| Crystal | Symmetry | Functional | Ideal switching field [MV/cm] |
|---|---|---|---|
| monoclinic thallium zinc iodide (Tl₂ZnI₄) | #4 | a switching path (energies and Berry phases in r²SCAN) | 3.8 |
| rhombohedral CsGeCl₃ | #160 | a switching path (energies and Berry phases in r²SCAN+rVV10) | 7.4 |